Simulation summary

HSE predicts that a 2D slab of HfSSe (-1.6% uniaxial strain along a shortest lattice vector) has an electron affinity of 4.85 eV.
BLYP gives a 2D slab of ZrTe2I2 (on the lattice of ThTe2I2) an electron affinity of 4.19 eV.
GGA-PBE gives a 2D slab of CrFeBr6 an electron affinity of 5.97 eV.
GGA-PBE gives a 2D slab of gallium monotelluride (on the lattice of GaSe) an electron affinity of 3.68 eV.
WC predicts that a 2D slab of ZrSSe (remark: doubtful) has an electron affinity of 5.10 eV.
GGA-PBEsol predicts that a 2D slab of SnSb2Te4 has an electron affinity of 4.28 eV.
r²SCAN predicts that a 2D slab of GST-124 (on the lattice of SnSb2Te4) has an electron affinity of 4.30 eV.
RPBE predicts that a 2D slab of bismuth(III) oxychloride has an electron affinity of 4.83 eV.
r²SCAN gives a 2D slab of divanadium pentoxide (+1.5% biaxial strain in its plane) an electron affinity of 7.35 eV.
r²SCAN gives a 2D slab of Sn2SSe (remark: doubtful: the k-points may have missed a band edge, or a crossing of bands) an electron affinity of 3.02 eV.
r²SCAN predicts that a sheet of HfSe2 has an electron affinity of 4.90 eV.
GGA-PBE gives a 2D slab of germanium(II) sulfide (on the lattice of GeSe) an electron affinity of 3.53 eV.
HSE predicts that a 2D slab of WSeTe (remark: doubtful) has an electron affinity of 2.96 eV.
GGA-PBEsol gives a sheet of WTe2 (-1% biaxial strain in its plane) an electron affinity of 3.49 eV.
rSCAN predicts that a sheet of Ge2SSe has an electron affinity of 3.22 eV.
HSE06@PBE predicts that a 2D slab of Mo2SeTe3 (remark: doubtful) has an electron affinity of 3.48 eV.
r²SCAN predicts that a sheet of HfTiS2Se2 (-0.8% biaxial strain in its plane) has an electron affinity of 5.51 eV.
LDA predicts that a sheet of In2SeS (remark: doubtful) has an electron affinity of 4.72 eV.
r²SCAN gives a 2D slab of CuNiO4 (+3% biaxial strain in its plane) an electron affinity of 7.93 eV.
HSE06@PBE gives a 2D slab of Sb4Se3Te3 (remark: doubtful) an electron affinity of 4.09 eV.
r²SCAN predicts that a 2D slab of SnSSe (remark: doubtful) has an electron affinity of 5.73 eV.
HSE gives a sheet of NbSI2 an electron affinity of 4.58 eV.
SCAN predicts that a sheet of In2Te3 (on the lattice of Sb2Te3) has an electron affinity of 4.01 eV.
RPBE gives a 2D slab of germanium(II) telluride (+1.5% biaxial strain in its plane) an electron affinity of 3.40 eV.
GGA-PBE predicts that a sheet of BiSbSTe2 (-0.5% biaxial strain in its plane) has an electron affinity of 4.35 eV.
GGA-PBE gives a sheet of GaSe (+3% uniaxial strain in its plane, at right angles to a shortest lattice vector) an electron affinity of 4.22 eV.
HSE06@PBE gives a 2D slab of Sn2GeCdO4 (on the lattice of Sn2GeZnO4) (remark: doubtful) an electron affinity of 3.01 eV.
GGA-PBEsol predicts that a 2D slab of CdHgBr4 has an electron affinity of 4.88 eV.
HSEsol predicts that a 2D slab of GeSb2Se2Te2 (remark: doubtful) has an electron affinity of 5.57 eV.
optB88-vdW predicts that a 2D slab of platinum ditelluride (+4% biaxial strain in its plane) has an electron affinity of 4.29 eV.
r²SCAN predicts that a sheet of Si3C5 (+1.6% biaxial strain in its plane) (remark: doubtful) has an electron affinity of 4.00 eV.
BLYP predicts that a 2D slab of PbPtSe4 (on the lattice of SnPtSe4) has an electron affinity of 5.02 eV.